Computed values

low-density amorphous InGaZnO4 (5.53 g/cm³), O atom (bonded to 4 In at 2.20 to 2.23 Å), defect-free, quenched sample 5
functional: r²SCAN with semicore states
remark: such values missed their lab check; a learned potential made the glass
¹⁷O quadrupolar coupling constant C_Q: -1.67 MHz